Simulation summary

crystal	symmetry	method	cell volume per atom [A^3/atom]
AlTiNbO₆	Cmmm	DFT-r2SCAN	10.3